2H-CuAlO2 (P63/mmc)
functional: r2SCAN
formation energy: -2.3 eV/atom